DFT results

DD-PBE0 on HSE06 geometries run on wurtzite GaN (P63mc), Fe on Ga's site next to Mg on Ga's site, charge -1, spin 5/2, about Cs symmetry, nucleus: Ga with 4 N at 1.94 to 1.95 Å, 3.19 Å from the atom with the most spin, mean of 2 alike finished: quadrupole coupling eQVzz/h of ⁶⁹Ga = 1.52 MHz, net spin on the atom (in its Voronoi cell) = 0.009 electrons